Simulation summary

| Crystal | Symmetry | Case | Theory | Result | expt. |
|---|---|---|---|---|---|
| trigonal InAl$_2$BP$_4$ | P3m1 | (11-20) slab, thickness t = 7.5 Å | DFT (PBEsol) | valence band maximum below the vacuum level 5.3 eV | - |
| 4H-zinc monosulfide | - | (11-20) slab, thickness t = 7.7 Å | DFT (PBE) | valence band maximum below the vacuum level 6.2 eV | ZnS (phase not stated): ionisation energy = 7.5 eV |
| tetragonal NbSiP | P4/nmm | neutral phosphorus monovacancy (VP), pure-element reservoirs, 24-atom supercell | SevenNet-l3i5 (machine-learned potential) | ΔE$_f$ 2.6 eV | - |
| fcc elemental ruthenium | - | (111) slab, thickness t = 6.6 Å | DFT (PBE) | E$_{vac}$ − E$_F$ 5.0 eV | Ru (P63/mmc): work function = 4.5 eV |